First-principles data

According to PBEsol in Quantum ESPRESSO on VASP's geometries, a CuInP2S6-type monolayer of CuInP2Se6 (uniform polarization reversal at fixed lattice) (remark: not checked against measurements) has a switching barrier of 56.94 meV per 10-atom cell.

At the r²SCAN level, CuInP2S6-structured CuInP2S6 in the monolayer limit (uniform polarization reversal at fixed lattice) (remark: not checked against measurements) shows a switching barrier of 286.32 meV per 10-atom cell.